Simulation summary

When Si–O bond breaking by HF2⁻(aq) in the Si(OH)3-OB(OH)2 cluster model of borosilicate glass (associative pathway, 3 additional explicit waters, etchant concentration 1 mol/L) is calculated with r2SCAN-D4/SMD//B3LYP-D4 (remark: this method missed its lab check), the Δ‡G at 25 °C (greatest increase from the reactants or any preceding local minimum) is 32.0 kJ mol⁻¹ and the log₁₀(k_TST/s⁻¹) per bond (25 °C, [etchant] = 1 M) is 7.2.

When the aqueous cleavage of the Si-O bond of Si(OH)2F-OSiH3 (a cluster model of SiO2) by water (helped by H2PO4⁻) (3 further explicit waters, etchant at 1 mol/L, an alternative to the lowest path found, associative path) is calculated with r2SCAN-D4/SMD//B3LYP-D4 (remark: this method missed its lab check), the Δ‡G at 25 °C (greatest increase from the reactants or any preceding local minimum) is 56.1 kJ mol⁻¹.

When the breaking of the Ga-As bond in a cluster model of GaAs, Ga(OH)2(H2O)-AsH2, on reaction with OH⁻ in the aqueous phase (3 further explicit waters, etchant at 1 mol/L, an alternative to the lowest path found, hydrolysis) is calculated with PBE0-D3(BJ)/SMD//B3LYP-D4 (remark: this method missed its lab check; the metal has fewer neighbors than in many solids, so may react far more easily than its film; the metal may hold too few waters; ωB97M-V's barriers on metals are below measured ones), the Δ‡G at 25 °C (greatest increase from the reactants or any preceding local minimum) is 108.6 kJ mol⁻¹.

When the aqueous cleavage of the Y-O bond of Y(OH)F(H2O)-OY(OH)2(H2O) (a cluster model of Y2O3) by HF2⁻ (3 further explicit waters, etchant at 1 mol/L, an alternative to the lowest path found, a path on which the metal first binds the new group) is calculated with r2SCAN-D4/SMD//B3LYP-D4 (remark: this method missed its lab check; the metal has fewer neighbors than in many solids, so may react far more easily than its film; the metal may hold too few waters; ωB97M-V's barriers on metals are below measured ones; forms with a further bridge, which can be much lower, were left out), the Δ‡G at 25 °C (greatest increase from the reactants or any preceding local minimum) is 36.1 kJ mol⁻¹.

When the aqueous reaction of water with Si(NH2)3-NHSiH3 (a model cluster for silicon nitride) that breaks the Si–N bond with the help of H2PO4⁻ (3 added explicit waters, c(etchant) = 1 mol/L, associative path instead of the lowest path located) is calculated with PBE0-D3(BJ)/SMD//B3LYP-D4 (remark: this method missed its lab check; ωB97M-V's Si-N barriers are far below those from measured etch rates), the Δ‡G at 25 °C (greatest increase from the reactants or any preceding local minimum) is 40.9 kJ mol⁻¹.

When the aqueous oxidation of the Si-C bond of Si(OSiH3)3-CH3 (a cluster model of a low-k organosilicate) by HO2⁻ (stepwise oxidation mechanism, 3 additional explicit waters, etchant concentration 1 mol/L) is calculated with PBE0-D3(BJ)/SMD//B3LYP-D4 (remark: this method missed its lab check), the Δ‡G at 25 °C (greatest increase from the reactants or any preceding local minimum) is 103.0 kJ mol⁻¹ and the log₁₀(k_TST/s⁻¹) per bond (25 °C, [etchant] = 1 M) is -5.3.

We ran r2SCAN-D4/SMD//B3LYP-D4 on F⁻-induced Si–O scission of Si(NH2)2(OH)-OSiH3 (SiON cluster model) in water (associative pathway, 3 additional explicit waters, etchant concentration 1 mol/L) (remark: this method missed its lab check) and found that its Δ‡G at 25 °C (greatest increase from the reactants or any preceding local minimum) is 56.2 kJ mol⁻¹ and its log₁₀(k_TST/s⁻¹) per bond (25 °C, [etchant] = 1 M) is 2.9.

When the aqueous cleavage of the Al-O bond of [Al(OH)3-OSi(OH)3]⁻ (a cluster model of a silicate of Al) by H2O2 (keeping its O-O bond) (3 further explicit waters, etchant at 1 mol/L, a path on which the metal first binds the new group) is calculated with PBE0-D3(BJ)/SMD//B3LYP-D4 (remark: this method missed its lab check; the metal has fewer neighbors than in many solids, so may react far more easily than its film; the metal may hold too few waters; ωB97M-V's barriers on metals are below measured ones; forms with a further bridge, which can be much lower, were left out), the Δ‡G at 25 °C (greatest increase from the reactants or any preceding local minimum) is 73.5 kJ mol⁻¹ and the log₁₀(k_TST/s⁻¹) per bond (25 °C, [etchant] = 1 M) is -0.1.

We ran ωB97M-V/C-PCM//B3LYP-D4 on the aqueous cleavage of the Si-O bond of Si(OH)2-O in the ring Si(OH)2O(Si(OH)2O)2 (a cluster model of strained SiO2) by water (helped by H3PO4) (associative pathway, 3 additional explicit waters, etchant concentration 1 mol/L) (remark: this method missed its lab check) and found that its Δ‡G at 25 °C (greatest increase from the reactants or any preceding local minimum) is 75.1 kJ mol⁻¹ and its log₁₀(k_TST/s⁻¹) per bond (25 °C, [etchant] = 1 M) is -0.4.

When the aqueous-phase reaction of HF2⁻ with Si(OH)2F-SiH3 (Si cluster model) that breaks the Si-Si bond (associative pathway, 3 additional explicit waters, etchant concentration 1 mol/L) is calculated with ωB97M-V/SMD//B3LYP-D4 (remark: this method missed its lab check), the Δ‡G at 25 °C (greatest increase from the reactants or any preceding local minimum) is 62.3 kJ mol⁻¹, the log₁₀(k_TST/s⁻¹) per bond (25 °C, [etchant] = 1 M) is 1.9 and the Eyring log(k_2/M⁻¹ s⁻¹) per bond at 25 °C and infinite dilution is 1.9.

When the aqueous oxidation of the Si-H bond of Si(SiH3)(NH2)(OH)-H (a cluster model of silicon with nitrogen) by HO2⁻ (stepwise oxidation mechanism, 3 additional explicit waters, etchant concentration 1 mol/L) is calculated with PBE0-D3(BJ)/SMD//B3LYP-D4 (remark: this method missed its lab check; probably overstates the barrier, as another protonated group would leave first), the effective activation Gibbs energy at 25 °C (maximum rise above the lowest preceding minimum, reactants and off-path minima included) is 42.4 kJ mol⁻¹ and the log₁₀(k_TST/s⁻¹) per bond (25 °C, [etchant] = 1 M) is 5.4.

We ran LC-ωPBE-D3(BJ)/SMD//B3LYP-D4 on the aqueous reaction of water with the GaAs model cluster Ga(OH)2(H2O)-AsH2 that breaks the Ga–As bond (neat H₂O, hydrolytic route, 3 added explicit H₂O) (remark: this method missed its lab check; rough, as its top isn't a saddle; the metal has fewer neighbors than in many solids, so may react far more easily than its film; the metal may hold too few waters; ωB97M-V's barriers on metals are below measured ones) and found that its Δ‡G at 25 °C (greatest increase from the reactants or any preceding local minimum) is 89.6 kJ mol⁻¹ and its lg(k/s⁻¹) per bond from Eyring theory in pure H2O at 25 °C is -2.9.

When the breaking of the Ga-N bond in a cluster model of GaN, Ga(OH)2(H2O)-NHGa(OH)2(H2O), on reaction with HF2⁻ in the aqueous phase (3 additional explicit water molecules, 1 M etchant, pathway in which the metal first binds the incoming group) is calculated with LC-ωPBE-D3(BJ)/SMD//B3LYP-D4 (remark: this method missed its lab check; the metal has fewer neighbors than in many solids, so may react far more easily than its film; the metal may hold too few waters; ωB97M-V's barriers on metals are below measured ones; forms with a further bridge, which can be much lower, were left out), the Δ‡G at 25 °C (greatest increase from the reactants or any preceding local minimum) is 62.9 kJ mol⁻¹ and the log₁₀(k_TST/s⁻¹) per bond (25 °C, [etchant] = 1 M) is 1.8.

When the hydrolysis of the Ge-Ge bond in Ge(OH)3-GeH3 (a cluster model of germanium) in aqueous solution (associative mechanism, in pure water, 3 extra water molecules treated explicitly) is calculated with ωB97M-V/C-PCM//B3LYP-D4 (remark: this method missed its lab check; ωB97M-V's barriers for Ge and SiGe are far above those from measured etch rates), the Δ‡G at 25 °C (greatest increase from the reactants or any preceding local minimum) is 162.9 kJ mol⁻¹ and the lg(k/s⁻¹) per bond from Eyring theory in pure H2O at 25 °C is -15.7.

We ran ωB97M-V/SMD//B3LYP-D4 on Sc-N bond breaking by HF(aq) plus H3O⁺(aq) in ScN modeled as a Sc(OH)2(H2O)-NHSc(OH)2(H2O) cluster (with 3 extra waters treated explicitly, 1 mol L⁻¹ preassembled etchant, metal first coordinates the incoming group) (remark: this method missed its lab check; rough, as its top isn't a saddle; the metal has fewer neighbors than in many solids, so may react far more easily than its film; the metal may hold too few waters; ωB97M-V's barriers on metals are below measured ones; forms with a further bridge, which can be much lower, were left out) and found that its Δ‡G at 25 °C (greatest increase from the reactants or any preceding local minimum) is 68.3 kJ mol⁻¹ and its log10 k (Eyring, per bond, k in s⁻¹, 25 °C, 1 M preassociated etchant) is 0.8.

We ran ωB97M-V/C-PCM//B3LYP-D4 on the aqueous cleavage of the B-N bond of B(OH)2-NHBH2 (a cluster model of boron nitride) by acid hydrolysis with H3O⁺ (3 further explicit waters, etchant at 1 mol/L, an alternative to the lowest path found, associative path) (remark: this method missed its lab check; probably too high, as the hydronium must stay beside the bond) and found that its Δ‡G at 25 °C (greatest increase from the reactants or any preceding local minimum) is 119.2 kJ mol⁻¹.

When the aqueous cleavage of the Sn-O bond of Sn(OH)3-OGa(OH)2(H2O) (a cluster model of an oxide of In, Ga, Zn or Sn, such as IGZO or ITO) by H3PO4 (1 M etchant, 3 extra explicit solvent waters, competing path to the lowest found, bond from metal to incoming group forms first) is calculated with PBE0-D3(BJ)/SMD//B3LYP-D4 (remark: this method missed its lab check; the metal has fewer neighbors than in many solids, so may react far more easily than its film; the metal may hold too few waters; ωB97M-V's barriers on metals are below measured ones; forms with a further bridge, which can be much lower, were left out), the Δ‡G at 25 °C (greatest increase from the reactants or any preceding local minimum) is 47.4 kJ mol⁻¹.

When the oxidative attack of H2O2 on the In–As bond of the InCl2(H2O)–AsH2 cluster model of InAs in water (stepwise oxidation mechanism, 3 additional explicit waters, etchant concentration 1 mol/L) is calculated with r2SCAN-D4/SMD//B3LYP-D4 (remark: this method missed its lab check; B3LYP-D4 and ωB97M-V disagree, so the saddle may be misplaced; the metal has fewer neighbors than in many solids, so may react far more easily than its film; the metal may hold too few waters; ωB97M-V's barriers on metals are below measured ones), the Δ‡G at 25 °C (greatest increase from the reactants or any preceding local minimum) is 55.2 kJ mol⁻¹ and the log₁₀(k_TST/s⁻¹) per bond (25 °C, [etchant] = 1 M) is 3.1.

When the cleavage of the Ga–Sb bond by HCl in water for the GaCl2(H2O)-SbH2 cluster model of GaSb (direct reaction with 1 molar preassociated etchant, no adduct formed, 3 added explicit waters, not the lowest path identified) is calculated with r2SCAN-D4/SMD//B3LYP-D4 (remark: this method missed its lab check; the metal has fewer neighbors than in many solids, so may react far more easily than its film; the metal may hold too few waters; ωB97M-V's barriers on metals are below measured ones), the Δ‡G at 25 °C (greatest increase from the reactants or any preceding local minimum) is 71.0 kJ mol⁻¹.

We ran ωB97M-V/SMD//B3LYP-D4 on the breaking of the In-O bond in [In(OH)3-OSi(OH)3]⁻ (a model cluster for indium silicate) by HCl in aqueous solution (with 3 extra waters treated explicitly, 1 mol L⁻¹ preassembled etchant, metal first coordinates the incoming group) (remark: this method missed its lab check; the metal has fewer neighbors than in many solids, so may react far more easily than its film; the metal may hold too few waters; ωB97M-V's barriers on metals are below measured ones; forms with a further bridge, which can be much lower, were left out) and found that its Δ‡G at 25 °C (greatest increase from the reactants or any preceding local minimum) is 36.0 kJ mol⁻¹ and its log10 k (Eyring, per bond, k in s⁻¹, 25 °C, 1 M preassociated etchant) is 6.5.

We ran ωB97M-V/SMD//B3LYP-D4 on the wet-etch reaction in which aqueous F⁻ breaks the Si-H bond of a Si(GeH3)(SiH3)(OH)-H cluster modeling SiGe (3 added explicit waters, c(etchant) = 1 mol/L, associative path instead of the lowest path located) (remark: this method missed its lab check) and found that its Δ‡G at 25 °C (greatest increase from the reactants or any preceding local minimum) is 85.8 kJ mol⁻¹.

When the cleavage of the Ge–Te bond by HCl in water for the GeH2(OH)-TeGeH3 cluster model of GeTe (direct reaction with 1 M pre-associated etchant without forming an adduct, 3 extra explicit solvent waters) is calculated with LC-ωPBE-D3(BJ)/SMD//B3LYP-D4 (remark: this method missed its lab check), the Δ‡G at 25 °C (greatest increase from the reactants or any preceding local minimum) is 57.5 kJ mol⁻¹ and the log10 k (Eyring, per bond, k in s⁻¹, 25 °C, 1 M preassociated etchant) is 2.7.

We ran PBE0-D3(BJ)/SMD//B3LYP-D4 on the aqueous cleavage of the As-O bond of As(OH)2-OAs(OH)2 (a cluster model of the native oxide of a III-V compound of As) by OH⁻ (associative pathway, 3 additional explicit waters, etchant concentration 1 mol/L) (remark: this method missed its lab check) and found that its Δ‡G at 25 °C (greatest increase from the reactants or any preceding local minimum) is 61.0 kJ mol⁻¹ and its log₁₀(k_TST/s⁻¹) per bond (25 °C, [etchant] = 1 M) is 2.1.

We ran r2SCAN-D4/SMD//B3LYP-D4 on the cleavage of the Si–N bond by HF in water for the Si(OH)3-N(CH3)2 cluster model of SiCN (associative pathway, 3 additional explicit waters, etchant concentration 1 mol/L) (remark: this method missed its lab check; ωB97M-V's Si-N barriers are far below those from measured etch rates) and found that its Δ‡G at 25 °C (greatest increase from the reactants or any preceding local minimum) is 15.3 kJ mol⁻¹ and its log₁₀(k_TST/s⁻¹) per bond (25 °C, [etchant] = 1 M) is 10.1.

When the aqueous reaction Si(NH2)F2-NH2 + HF + H3O⁺ (Si–N cleavage, silicon nitride cluster model) (with 3 extra waters treated explicitly, 1 mol L⁻¹ preassembled etchant, via an associative path other than the lowest path identified) is calculated with DLPNO-CCSD(T)/CBS//B3LYP-D4 plus ωB97M-V/SMD solvation (remark: this method missed its lab check; rough, as a constrained structure stands in for a saddle; ωB97M-V's Si-N barriers are far below those from measured etch rates), the Δ‡G at 25 °C (greatest increase from the reactants or any preceding local minimum) is 78.3 kJ mol⁻¹.

We ran DLPNO-CCSD(T)/CBS//B3LYP-D4 plus ωB97M-V/SMD solvation on HF2⁻-mediated Si–N bond breaking in the Si(NH2)3-N(SiH3)2 cluster model of silicon nitride in water (3 added explicit waters, c(etchant) = 1 mol/L, associative path instead of the lowest path located) (remark: this method missed its lab check; ωB97M-V's Si-N barriers are far below those from measured etch rates) and found that its Δ‡G at 25 °C (greatest increase from the reactants or any preceding local minimum) is 94.4 kJ mol⁻¹.

When the aqueous cleavage of the Si-Cl bond of Si(OH)3-Cl by HF (3 further explicit waters, etchant at 1 mol/L, direct path with no adduct) is calculated with r2SCAN-D4/SMD//B3LYP-D4 (remark: this method missed its lab check), the Δ‡G at 25 °C (greatest increase from the reactants or any preceding local minimum) is 41.0 kJ mol⁻¹ and the log₁₀(k_TST/s⁻¹) per bond (25 °C, [etchant] = 1 M) is 5.6.

We ran PBE0-D3(BJ)/SMD//B3LYP-D4 on the aqueous reaction of water with the Sc2O3 model cluster Sc(OH)F(H2O)-OSc(OH)2(H2O) that breaks the Sc–O bond (neat H₂O, hydrolytic route, 3 added explicit H₂O) (remark: this method missed its lab check; the metal has fewer neighbors than in many solids, so may react far more easily than its film; the metal may hold too few waters; ωB97M-V's barriers on metals are below measured ones; forms with a further bridge, which can be much lower, were left out) and found that its Δ‡G at 25 °C (greatest increase from the reactants or any preceding local minimum) is 36.1 kJ mol⁻¹ and its lg(k/s⁻¹) per bond from Eyring theory in pure H2O at 25 °C is 6.5.

When the aqueous cleavage of the Si-O bond of SiF3-OSiH3 (a cluster model of SiO2) by HF with HCl (3 further explicit waters, etchant at 1 mol/L, its parts already together, associative path) is calculated with PBE0-D3(BJ)/SMD//B3LYP-D4 (remark: this method missed its lab check), the Δ‡G at 25 °C (greatest increase from the reactants or any preceding local minimum) is 47.9 kJ mol⁻¹ and the log10 k (Eyring, per bond, k in s⁻¹, 25 °C, 1 M preassociated etchant) is 4.4.

We ran PBE0-D3(BJ)/SMD//B3LYP-D4 on the cleavage of the Ge–Ge bond in Ge(GeH3)2F-GeH3 (Ge cluster model) by HF in aqueous solution (microsolvated by 3 additional H2O, c(etchant) = 1 mol/L, direct path without an adduct) (remark: this method missed its lab check; ωB97M-V's barriers for Ge and SiGe are far above those from measured etch rates) and found that its Δ‡G at 25 °C (greatest increase from the reactants or any preceding local minimum) is 152.2 kJ mol⁻¹ and its log₁₀(k_TST/s⁻¹) per bond (25 °C, [etchant] = 1 M) is -13.9.

We ran ωB97M-V/C-PCM//B3LYP-D4 on the cleavage of the W–O bond by H2SO4 in water for the WO2(OH)-OWO2OH cluster model of WO3 (with 3 extra explicit solvent waters and 1 molar etchant (already assembled), an alternative to the lowest-lying pathway found, new ligand first attaches to the metal center) (remark: this method missed its lab check; rough, as a constrained structure stands in for a saddle; the metal has fewer neighbors than in many solids, so may react far more easily than its film; the metal may hold too few waters; ωB97M-V's barriers on metals are below measured ones; forms with a further bridge, which can be much lower, were left out) and found that its Δ‡G at 25 °C (greatest increase from the reactants or any preceding local minimum) is 65.1 kJ mol⁻¹.

We ran r2SCAN-D4/SMD//B3LYP-D4 on the aqueous-phase reaction of F⁻ with SiH(OSiH3)2–OSiH3 (HSQ cluster model) that breaks the Si–O bond (associative pathway, 3 additional explicit waters, etchant concentration 1 mol/L) (remark: this method missed its lab check) and found that its Δ‡G at 25 °C (greatest increase from the reactants or any preceding local minimum) is 61.3 kJ mol⁻¹ and its log₁₀(k_TST/s⁻¹) per bond (25 °C, [etchant] = 1 M) is 2.0.